DFT results

r2SCAN with HSE06 band edges run on AlGaSb2 (001)/PdSn3 interface (remark: this method failed its lab check) finished: electron Schottky barrier = 0.47 eV, hole Schottky barrier = 0.38 eV
r2SCAN+rVV10 run on tantalum carbide (100)/rhombohedral molybdenum disulfide (0001) (remark: this method failed a lab check: work of separation) finished: work of separation (WoS) = 0.71 J/m^2
r²SCAN run on InAlAs2 (001)/Pd5In3 interface finished: interface energy per unit area = 0.82 J/m^2
HSE run on Zr in place of Ni at the interface of NiSi(101) on Si(111), 1.95×10¹⁴ per cm² (remark: another sort of site lies lower; a lone dopant may differ; an idealized interface; the same calculation in r2SCAN failed its lab check) finished: interface segregation energy with respect to a bulk-like site in NiSi = -2.39 eV, ΔΦ_Bn (doped − undoped) = 0.09 eV
r2SCAN with HSE06 band edges run on O-terminated diamond (100)/YPd3 interface (remark: this method failed its lab check) finished: electron Schottky barrier = 4.14 eV, hole Schottky barrier = 1.15 eV
HSE06 + spin-orbit coupling run on indium arsenide/indium phosphide interface on a (001) InP substrate finished: barrier height for electrons going from InAs to InP = 0.485 eV, barrier height for holes going from InAs to InP = 0.581 eV, calculated energy gap of InAs = 0.319 eV, calculated energy gap of InP = 1.384 eV; vs measured: the interface of InP with InAs: conduction band offset = 0.5 eV (InP's edge is the higher)
r²SCAN run on aluminum phosphide (001)/tantalum digermanide interface finished: interface energy per unit area = 1.38 J/m^2
r2SCAN+rVV10 run on ruthenium (0001)/Sr-terminated orthorhombic perovskite-type strontium hafnate (010) (remark: this method failed a lab check: a work of adhesion's change between two substrates) finished: interfacial cleavage energy = 1.07 J/m^2, W_ad (capped at 2γ_metal) = 1.07 J/m^2, contact angle θ = 132 deg
r²SCAN run on substitutional Sn on Ge or Si sites at the Si0.5Ge0.5/Si(001) interface, 1.69×10¹⁴ per cm² (remark: the alloy is an ordered stand-in) finished: E_seg (from bulk Si) = -0.04 eV, interface segregation energy with respect to a bulk-like site in Si0.5Ge0.5 = -0.01 eV, partitioning energy (bulk Si0.5Ge0.5 minus bulk Si) = -0.03 eV, change in ΔE_v and ΔE_c (Si0.5Ge0.5 − Si) = 0.00 eV
r2SCAN+rVV10 run on Ta5N6 (0001)/lanthanum disilicate (001) finished: shortest film–substrate distance = 2.05 Å
r2SCAN+rVV10 run on rhombohedral lanthanum aluminate (01-12)/tantalum (100) (remark: an idealized interface; this method failed its lab check) finished: inverse interfacial capacitance density at fixed ionic positions = 1.2 m²/F, EOT increase with ions held fixed = 0.4 Å
HSE run on TiSi(101)/Si(001) interface with Y substituted for Ti, 1.69×10¹⁴ per cm² (remark: another sort of site lies lower; an idealized interface; the same calculation in r2SCAN failed its lab check) finished: n-type SBH = 0.52 eV, barrier height for hole injection from the contact = 0.64 eV
r²SCAN run on 6H-SiC (000-1)/scandium dodecaboride interface finished: interface energy per unit area = 1.43 J/m^2
r2SCAN+rVV10 with HSE06 band edges run on triclinic HZO (001) [baddeleyite (001)] on top of germanium selenide (001) finished: barrier height for holes going from HfZrO4 to GeSe = -3.54 eV, barrier height for electrons going from GeSe to HfZrO4 = 0.50 eV
a dielectric-dependent hybrid + spin-orbit coupling run on Na0.5K0.5TaO3/calcium hafnate interface on a (001) SrTiO3 substrate finished: barrier height for holes going from Na0.5K0.5TaO3 to CaHfO3 = 0.049 eV, calculated energy gap of Na0.5K0.5TaO3 = 4.009 eV, calculated energy gap of CaHfO3 = 6.712 eV
r2SCAN+rVV10 run on Hf5Al3N (0001)/praseodymium niobate (22-1) (remark: this method failed a lab check: work of separation) finished: work of separation (WoS) = 2.34 J/m^2
r2SCAN+rVV10 run on hexagonal yttrium disilicide (10-10)/BST50 (110) [perovskite (100)] finished: shortest film–substrate distance = 1.81 Å, interface dipole = 0.25 eV
r2SCAN+rVV10 run on iridium monosilicide (010)/barium zinc fluoride (010) (remark: this method failed a lab check: work of separation) finished: work of separation (WoS) = 0.58 J/m^2
r²SCAN run on β-Si3N4/Si(111) interface with interstitial Fe, 1.95×10¹⁴ per cm² (remark: another sort of site lies lower; an idealized interface; this method failed its lab check) finished: E_seg (from bulk Si) = -0.29 eV, dopant-induced potential step at the Si3N4/Si interface (positive when Si3N4 bands rise relative to Si) = 0.24 eV
r2SCAN+rVV10 run on I-42d AgInS2(110) on F-43m CuBr(110) (remark: not checked against measurements) finished: barrier height for holes going from AgInS2 to CuBr = -1.07 eV, barrier height for electrons going from CuBr to AgInS2 = -1.14 eV
r2SCAN+rVV10 with HSE06 band edges run on film of scandium antimonide (100) on magnesium scandium sulfide (110) (remark: this method failed a lab check: a barrier's change between two metals on one substrate) finished: electron Schottky barrier = 0.22 eV, hole Schottky barrier = 2.39 eV
a dielectric-dependent hybrid + spin-orbit coupling run on KNb0.5Sb0.5O3/KTaO3 on K0.5Ag0.5TaO3(001) (remark: this method failed a lab check: barrier for electrons) finished: barrier height for electrons going from KNb0.5Sb0.5O3 to KTaO3 = -0.623 eV
r2SCAN+rVV10 run on Ga2AsP (100) [zincblende (110)]/AlGaAs2 (112) [zincblende (110)], fit 2 finished: interfacial separation energy per unit area = 1.94 J/m^2, shortest cross-interface distance d_min = 2.37 Å, interface dipole = 0.06 eV
HSE06 + spin-orbit coupling run on GaP0.875As0.125/Al0.8125Ga0.1875As0.3125P0.6875 interface on a (001) AlP substrate finished: barrier height for electrons going from GaP0.875As0.125 to Al0.8125Ga0.1875As0.3125P0.6875 = -0.473 eV, barrier height for holes going from GaP0.875As0.125 to Al0.8125Ga0.1875As0.3125P0.6875 = 0.321 eV, calculated energy gap of GaP0.875As0.125 = 2.147 eV, calculated energy gap of Al0.8125Ga0.1875As0.3125P0.6875 = 1.995 eV